DFT results

According to HSE06, ZrMnPt2 (space group I4/mmm) has a density of electronic states g(E) within roughly 0.2 eV on either side of the Fermi level of 0.304 states/eV per atom, a spin polarization P close to the Fermi level of -14.37 % and a highest spin moment of any atom of 4.413 Bohr magnetons.
At the HSE06 level, the (010) surface of SrInSn4 (space group Immm) (10.5 Å film) (remark: doubtful) shows a density of electronic states g(E) within roughly 0.2 eV on either side of the Fermi level of 0.369 states/eV per atom.